Computed values

4H-silicon carbide, pair made of N in an interstitial position and H in an interstitial position, 4H polytype, charge +1, spin 1/2, about Cs symmetry, nucleus: C with 1 H at 1.09 Å, 1 N at 1.35 Å and 2 Si at 1.87 Å, 1.35 Å from the atom with the most spin by PBEsol on HSE06 geometries => A_iso(¹³C) -4.59 MHz, dipolar part of the ¹³C hyperfine interaction, (A∥ − A_iso)/2 18.4 MHz, spin density integrated over the atom's Voronoi cell 0.146 electrons